Simulation summary

Formula	Case	Method	Remark	Eth (thermochemical, 0 K) [eV]
gas-phase dissociative electron attachment e⁻ + (SiMe2OMe)2O → CH3Si(O)(CH3)OCH3 + SiMe2(OMe)⁻	parent molecule: 1,3-dimethoxytetramethyldisiloxane	B2GP-PLYP-D3(BJ)//ωB97X-D3(BJ)	not checked against measurements	5.24